Calculated properties

BaPtGa4 (space group Cmcm) by DFT-r2SCAN → nearest-neighbour bond length d(Pt–Ga) 2.47 angstrom, Ga–Ga nearest-neighbor distance 2.67 angstrom, nearest-neighbour bond length d(Ba–Ga) 3.18 angstrom
AmTiSiO5 (space group Cc) by r2SCAN+U → nearest-neighbour bond length d(Si–O) 1.63 angstrom, nearest-neighbour bond length d(Ti–O) 1.88 angstrom, nearest-neighbour bond length d(Am–O) 2.34 angstrom